Formula	System	Theory	Remark	Thermochemical threshold energy at 0 K [eV]
gas-phase dissociative electron attachment e⁻ + Cu(acac)(thf) → Cu(thf) + acac⁻	acac: acetylacetonato, thf: tetrahydrofuran	ωB97M-V//ωB97X-D3(BJ)	not checked against measurements	1.28
gas-phase dissociative electron attachment e⁻ + As(NH2)(NHtBu)2 → As(NHtBu)2⁻ + NH2	-	PBE0-D3(BJ)//ωB97X-D3(BJ)	not checked against measurements	2.08
gas-phase dissociative ionization e⁻ + Mg(EtCp)(NH2) → Mg(EtCp)⁺ + NH2 + 2 e⁻	-	B2GP-PLYP-D3(BJ)//ωB97X-D3(BJ)	not checked against measurements	9.98
the gas-phase dissociative electron attachment e⁻ + InCl2(hmds) → InCl(hmds)⁻ + Cl	hmds: bis(trimethylsilyl)amido	r2SCAN-D4//ωB97X-D3(BJ)	not checked against measurements	0.97
gas-phase dissociative ionization e⁻ + Hf(NMe2)3(OAc) → Hf(NMe2)3 + OAc⁺ (rearranged) + 2 e⁻	-	B2GP-PLYP-D3(BJ)//ωB97X-D3(BJ)	not checked against measurements	13.57
gas-phase ion-pair formation e⁻ + SbH2(NMe2) → SbH2⁻ + NMe2⁺ (rearranged) + e⁻	-	r2SCAN-D4//ωB97X-D3(BJ)	not checked against measurements	6.51
gas-phase dissociative electron attachment e⁻ + Ti(vinyl)(NMe2)3 → Ti(NMe2)3⁻ + C2H3	-	PBE0-D3(BJ)//ωB97X-D3(BJ)	not checked against measurements; a ground state's spin is unsure	2.99
gas-phase ion-pair formation e⁻ + Al(CH2tBu)Cl2 → Al(CH2tBu)Cl⁺ + Cl⁻ + e⁻	-	CCSD(T)//ωB97X-D3(BJ)	not checked against measurements	7.99
electron-impact cracking of Sb(NCO)$_{3}$ gas to Sb(NCO)$_{2}$⁺ + NCO + 2e⁻	-	B2GP-PLYP-D3(BJ)//ωB97X-D3(BJ)	not checked against measurements	11.44
gas-phase dissociative ionization e⁻ + BCl(NMe2)2 → BCl(NMe2) + NMe2⁺ (rearranged) + 2 e⁻	-	PBE0-D3(BJ)//ωB97X-D3(BJ)	not checked against measurements	10.45
the gas-phase dissociative ionization e⁻ + Mo(CO)5(NMe3) → Mo(CO)5⁺ + NMe3 + 2 e⁻	-	ωB97M-V//ωB97X-D3(BJ)	not checked against measurements; far from the other functionals	9.15
electron-impact fragmentation of HfF$_{4}$(C$_{2}$H$_{4}$) gas into the cation HfF$_{3}$(C$_{2}$H$_{4}$)⁺ and the atomic anion F⁻	-	CCSD(T)//ωB97X-D3(BJ)	not checked against measurements	9.93